Computed values

[HSE06 hybrid DFT] BaBi2F8 (C2/m): theoretical band gap = 5.73 eV
[r2SCAN meta-GGA] Rh3PdZn4 (P4/mmm): cell volume per atom = 13.4 Å³/atom
[r2SCAN meta-GGA] Kurrol's salt (NaPO3) (P21/c): formation energy = -2.40 eV per atom [expt.: (NaPO3)3 (Pnma): formation enthalpy = -878.6 kcal/mol (298 K)]
[r2SCAN meta-GGA] SrCa2SnH2 (Cmcm): mean Bader atomic volume of strontium = 20.7 Å³, mean Bader atomic volume of calcium = 16.2 Å³, mean Bader atomic volume of tin = 64.4 Å³, mean Bader atomic volume of hydrogen = 11.7 Å³
[r2SCAN+rVV10] Ac4AlTe3 (Pm-3m): electric field gradient V_zz at Al = 0.00 ×10²¹ V/m², electric field gradient V_zz at Te = 5.80 ×10²¹ V/m², quadrupole asymmetry parameter for tellurium = 0.00
[r2SCAN+rVV10] CrSnTe3 (P21/m): DOS at the Fermi level = 0.37 per eV per atom
[r2SCAN+rVV10] Ba2AgSb3 (Fmmm): occupation n_5p per Sb atom = 4.1, Sb 5p-band center vs. E_F (occupied states) = -2.47 eV
[r2SCAN meta-GGA] Eu3NpO7 (P-1), 237Np nuclear gamma resonance (NGR) spectrum: ⟨δ⟩ relative to NpAl2 = -59 mm/s